First-principles data

| compound | case | functional | remark | result |
|---|---|---|---|---|
| Cu (100), bare | reaction [C4H9S]* + Ru(EtCp)2 → EtCp* + [C4H9S]Ru(EtCp) (Ru(EtCp)2 = bis(ethylcyclopentadienyl)ruthenium) at a full inhibitor layer of butanethiol (bound by BuSH → C4H9S* + ½ H2; 5.9 per nm²), less one molecule per cell,, cell footprint 1.01 nm² | optB88-vdW//r2SCAN+rVV10 | not checked against measurements; a higher saddle may lie on the way; an inhibitor lifts off the surface, over an unknown barrier; crowded by its periodic images; from a constrained structure, not a true saddle; includes a rearrangement of the surface; the reference layer relaxed to a lower form; the top may be a constrained point on the way into the layer | activation barrier relative to the adsorbed state 3.26 eV |
| amorphous HfO2 with 6.7 OH per 100 Å² of surface | reaction O-H* + Si2H6 → O-SiH2(SiH3)* + H2, supercell area 1.19 nm², p_gas = 10 Pa | transition-state theory on rev-vdW-DF2//r2SCAN+rVV10 | this method missed its lab check on sticking probabilities; one patch of a glass that a learned potential made | Arrhenius activation energy for reaction from the adsorbed state (250 °C) 0.66 eV; log10 of the first-order rate constant for reaction of the adsorbed species, in s⁻¹, at 250 °C 4.4; log k_b (base 10, backward reaction, s⁻¹) at 250 °C 3.4; decadic logarithm of the reaction probability per incident molecule at 250 °C -7.0 |
| W (110), bare | reaction [C3H4F3S]* + HfCl4 → Cl* + [C3H4F3S]HfCl3 at a full inhibitor layer of CF3C2H4SH (bound by CF3C2H4SH → C3H4SF3* + ½ H2; 6.1 per nm²), supercell area 1.48 nm², p_gas = 10 Pa | transition-state theory on r2SCAN+rVV10 | not checked against measurements; a structure isn't fully relaxed; from a constrained structure, not a true saddle; with estimated vibrations | log10(ν / s⁻¹) of the reaction out of the adsorbed state at 250 °C 11.3; log10 of the first-order rate constant for reaction of the adsorbed species, in s⁻¹, at 250 °C -33.4 |
| clean TiN(100) surface | reaction [C7H6O]* + Ru(tmm)(CO)3 → [C7H6O]Ru(tmm)(CO)2* + CO (Ru(tmm)(CO)3 = tricarbonyl(trimethylenemethane)ruthenium) at a full inhibitor layer of benzaldehyde (bound by benzaldehyde → benzaldehyde*; 2.2 per nm²), supercell area 1.78 nm², p_gas = 10 Pa | transition-state theory on optB88-vdW//r2SCAN+rVV10 | not checked against measurements; a higher saddle may lie on the way; an unconfirmed saddle; its electronic state is in doubt; other bonds change too; with estimated vibrations | base-10 logarithm of the per-site net rate in s⁻¹ at 150 °C, assuming no competing reactions -13.9; base-10 logarithm of the per-site net rate in s⁻¹ at 250 °C, assuming no competing reactions -11.8; base-10 logarithm of the per-site net rate in s⁻¹ at 350 °C, assuming no competing reactions -10.3 |
| amorphous WO3 slab with a surface OH density of 4.1 per nm², modeling the native oxide on tungsten | reaction C5H13O3Si* + H* → C5H14O3Si at a full inhibitor layer of trimethoxy(propyl)silane (bound by Si(nPr)(OMe)3 + H* → SiC5H13O2* + CH4O; 2.0 per nm²), cell footprint 1.46 nm² | r2SCAN+rVV10 | this method missed its lab check on layers' densities and losses; one patch of a glass that a learned potential made; other bonds change too; the reference surface relaxed to a lower form | ΔE_rxn to the separated products 2.54 eV; desorption energy of the gaseous by-product 1.86 eV |
| Ru (0001), bare | reaction Ta(NtBu)(NMe2)3 → Ta(NtBu)(NMe2)2* + NMe2* (Ta(NtBu)(NMe2)3 = (tert-butylimido)tris(dimethylamido)tantalum) at a full inhibitor layer of (dimethylamino)trimethylsilane (bound by SiMe3(NMe2) → SiC5H14N* + ½ H2; 1.9 per nm²), supercell area 1.57 nm², p_gas = 10 Pa | transition-state theory on optB88-vdW//r2SCAN+rVV10 | not checked against measurements; from a constrained structure, not a true saddle; the inhibitors move aside, over an unknown barrier; with estimated vibrations | log10 of the first-order rate constant for reaction of the adsorbed species, in s⁻¹, at 250 °C -12.0 |
| native cobalt oxide, modelled as wurtzite CoO(0001) with 5.7 bridging OH/nm² | tetrakis(dimethylamido)hafnium adsorbed on a full inhibitor layer of bis(dimethylamino)dimethylsilane (bound by SiMe2(NMe2)2 + H* → SiC4H12N* + C2H7N; 2.8 per nm²), supercell area 1.40 nm², p_gas = 10 Pa | transition-state theory on r2SCAN+rVV10 | not checked against measurements; with estimated vibrations | log10 of the equilibrium fractional coverage of the molecular (non-dissociated) precursor state at 250 °C, ignoring its reactions -9.8 |
| amorphous MoO3 slab with a surface OH density of 4.1 per nm², modeling the native oxide on molybdenum | reaction C4H12NSi* + H2O → C4H13NOSi + H* at a full inhibitor layer of bis(dimethylamino)dimethylsilane (bound by SiMe2(NMe2)2 + H* → SiC4H12N* + C2H7N; 2.0 per nm²), supercell area 1.46 nm², p_gas = 10 Pa | transition-state theory on rev-vdW-DF2//r2SCAN+rVV10 | r2SCAN+rVV10 missed its lab check on layers' densities and losses; from a constrained structure, not a true saddle; one patch of a glass that a learned potential made; with estimated vibrations | base-10 logarithm of the per-site net rate in s⁻¹ at 150 °C, assuming no competing reactions -2.6; base-10 logarithm of the per-site net rate in s⁻¹ at 250 °C, assuming no competing reactions -0.8; base-10 logarithm of the per-site net rate in s⁻¹ at 350 °C, assuming no competing reactions 0.4; base-10 logarithm of the per-site net rate in s⁻¹ at 450 °C, assuming no competing reactions 1.3 |
| bare Mo(110) | tris(tert-butoxy)(hydroxy)silane adsorbed on a full inhibitor layer of (dimethylamino)trimethylsilane (bound by SiMe3(NMe2) → SiC5H14N* + ½ H2; 2.0 per nm²), less one molecule per cell,, 1.54 nm² cell | r2SCAN+rVV10 | - | d_min(O_molecule–Mo_surface) 2.39 Å; vertical position of the precursor's Si atom relative to the topmost non-hydrogen atom of the unperturbed layer, positive above -0.8 Å; net charge of the adsorbed molecule by Bader charge analysis -0.14 e |
| amorphous Al2O3 with 7.2 OH per nm², carrying the product of O-H* + Ru(EtCp)(dmpd) → O-Ru(EtCp)* + Hdmpd | reaction Ru(EtCp)* + H2 → RuH(EtCp)* + H* (with that H on an atom that held the fragment), 1.11 nm² cell | r2SCAN+rVV10 | one patch of a glass that a learned potential made; the slab has a lower form | H–O separation at the saddle point for the bond that forms 1.37 Å; Ru–H separation at the saddle point for the bond that forms 1.62 Å; transition-state distance of the cleaved H-H bond 1.99 Å; minimum possible magnitude of the transition state's imaginary frequency 1003 cm-1; zero-point correction to the TS energy referenced to the separated reactants 0.11 eV |
| Pt (111), bare | reaction Ru(cymene)(chd) → Ru(chd)* + cymene* (Ru(cymene)(chd) = (1,3-cyclohexadiene)(p-cymene)ruthenium), cell footprint 1.07 nm² | optB88-vdW//r2SCAN+rVV10 | r2SCAN+rVV10 missed its lab check on barriers; crowded by its periodic images; from a constrained structure, not a true saddle; its electronic state is in doubt; the adsorbed molecule has a nearly broken bond | activation barrier relative to the adsorbed state 0.38 eV |
| rutile SnO2(110), hydroxylated (terminal OH: 4.7 nm⁻², bridging OH: 4.7 nm⁻²) | bis(cyclopentadienyl)ruthenium adsorbed, cell footprint 1.29 nm² | r2SCAN+rVV10 | an electron probably moves on adsorption; sensitive to the slab's thickness | change in surface dipole moment per simulation cell upon adsorption (positive when its positive end faces outward) 0.30 e Å; zero-point correction to the adsorption energy, ΔE_ZPE 0.02 eV; harmonic ΔS of adsorption at 250 °C and 1 bar -162 J/(mol K) |
| clean TiC(100) surface | reaction [C4H9S]* + Ru(EtCp)2 → EtCp* + [C4H9S]Ru(EtCp) (Ru(EtCp)2 = bis(ethylcyclopentadienyl)ruthenium) at a full inhibitor layer of butanethiol (bound by BuSH → C4H9S* + H*; 2.5 per nm²), supercell area 1.21 nm², p_gas = 10 Pa | transition-state theory on optB88-vdW//r2SCAN+rVV10 | not checked against measurements; from a constrained structure, not a true saddle; the separated products may be too high; with estimated vibrations | base-10 logarithm of the per-site net rate in s⁻¹ at 150 °C, assuming no competing reactions -26.0; base-10 logarithm of the per-site net rate in s⁻¹ at 250 °C, assuming no competing reactions -21.0; base-10 logarithm of the per-site net rate in s⁻¹ at 350 °C, assuming no competing reactions -17.8 |
| (101)-oriented α-cristobalite SiO2 capped with 4.9 Cl atoms per nm² of surface | reaction MoOCl4 → MoOCl4(Cl)* (in which the surface's Si-Cl bond parts, with what it took from the surface in brackets), supercell area 1.63 nm², p_gas = 10 Pa | transition-state theory on ωB97M-V//r2SCAN+rVV10 | r2SCAN+rVV10 missed its lab check on sticking probabilities | Arrhenius activation energy for reaction from the adsorbed state (250 °C) 1.68 eV; log10 of the first-order rate constant for reaction of the adsorbed species, in s⁻¹, at 250 °C -4.8; log k_b (base 10, backward reaction, s⁻¹) at 250 °C 3.8; log10 of the forward rate per site in s⁻¹ at 250 °C, ignoring the reverse reaction -13.3 |
| clean Si0.5Ge0.5(100)-p(2×2) with buckled dimers | reaction Si3H8 → SiH2(SiH3)* + SiH3*, cell footprint 1.22 nm² | r2SCAN+rVV10 | an unconfirmed saddle; one random arrangement of the alloy | minimum possible magnitude of the transition state's imaginary frequency 114 cm-1 |
| amorphous Ta2O5 with 4.7 OH per nm², carrying the product of O-H* + Ru(acac)2(CO)2 → O-Ru(acac)(CO)2* + Hacac | reaction Ru(acac)(CO)2* + H2 → RuH(CO)2* + Hacac, cell footprint 1.27 nm² | r2SCAN+rVV10 | one patch of a glass that a learned potential made; the precursor's own reaction is doubtful; the reference surface relaxed to a lower form; the slab has a lower form | zero-point correction to the TS energy referenced to the separated reactants 0.08 eV |